Crystal  Symmetry  Case  Theory  Result
Ag2Te2O7  Imma  -  N12  electronic density of states near the Fermi level (within about 0.4 eV) 0.324 states/eV per atom
orthorhombic Pt2Al  Pnma, No. 62  point defect Mn(Pt) (site 1 of 2), 1 in 16  r2SCAN meta-GGA  electronic density of states near the Fermi level (within about 0.4 eV) 0.318 states/eV per atom; spin polarisation of the electronic states near the Fermi level 0.68 %; net spin magnetization integrated over the cell 4.492 Bohr magnetons; maximum spin magnetic moment on a single atom 4.116 Bohr magnetons